Simulation summary

MFM capacitor at 0 V (ferroelectric: Pca21 Hf<sub>0.5</sub>Zr<sub>0.5</sub>O<sub>2</sub> (111), both electrodes: Rh (111)), 6 cation planes thick, ordered alloy, fcc Rh strained to fit the film, abrupt single-domain model, polarization counted from cubic fluorite, with 1/2 O added and 1/2 H added for each outermost cation at its top interface, polarized away from the top interface by r²SCAN+rVV10 (remark: not checked against measurements) → mid-film out-of-plane polarization as a fraction of the bulk value 96 %
a shorted capacitor of tetragonal (P4mm) PbZr0.5Ti0.5O3 (001) between Co-ended CoAl(001) electrodes, 17 cation planes thick, ending in (Zr,Ti)O2, ordered alloy, CsCl-type CoAl strained to fit the film, abrupt single-domain model by r²SCAN+rVV10 (remark: not checked against measurements; a band edge is near the Fermi level in r2SCAN+rVV10, so carriers may spill into the film) → mid-film out-of-plane polarization as a fraction of the bulk value 90 %
a shorted capacitor of polar (Pca21) Hf0.5Zr0.5O2 (001) between N-ended TiN(111) electrodes, 8 cation planes thick, ordered alloy, rock-salt TiN strained to fit the film, abrupt single-domain model, polarization counted from cubic fluorite, with 1/2 O removed for each outermost cation at its top interface, polarized away from the top interface by r²SCAN+rVV10 (remark: not checked against measurements) → mid-film out-of-plane polarization as a fraction of the bulk value 133 %
short-circuited CoSi<sub>2</sub>/o-Hf<sub>0.5</sub>Zr<sub>0.5</sub>O<sub>2</sub>/CoSi<sub>2</sub> heterostructure (polar Pca2_1 phase, Si-terminated electrodes, all layers (001)-oriented), 8 cation planes thick, ordered alloy, fluorite-type CoSi2 strained to fit the film, abrupt single-domain model, polarization counted from cubic fluorite, with 1/2 H added for each outermost cation at its top interface, polarized away from the top interface by r²SCAN+rVV10 (remark: not checked against measurements; the electrode is strained by up to 5.1%) → mid-film out-of-plane polarization as a fraction of the bulk value 102 %